First-principles data

## SnCdHgZnS₄ (space group Pm)
evGW@r2SCAN results
calculated band-gap energy: 2.68 eV

## Y₂PdCd (space group P4/mmm)
DFT-PBEsol results
(ρλ)_avg over directions: 14.18 10⁻¹⁶ Ω m²
basal-plane ρλ: 13.29 10⁻¹⁶ Ω m²
c-axis resistivity–mean free path product: 16.36 10⁻¹⁶ Ω m²
Poisson's ratio νH in the Hill approximation: 0.329
longitudinal wave speed cL in a polycrystal: 4.028 km/s
transverse wave speed cT in a polycrystalline solid: 2.034 km/s